Computed values

crystal  system  theory  remark  molecular adsorption energy (negative if bound) [eV]
a-SiO$_2$ (4.1 OH/nm²)  MoO2Cl2 adsorbed on a full inhibitor layer of pivalic acid (bound by tBuCOOH + OH* → C5H9O2* + H2O; 2.8 per nm²), less one molecule per cell,, 1.45 nm² cell  r2SCAN+rVV10  not checked against measurements; one patch of a glass that a learned potential made; the slab has a lower form  -0.66